First-principles data

GeSi2 (Pbam) by r2SCAN+rVV10 → shear elastic modulus 58 GPa, tensile modulus 143 GPa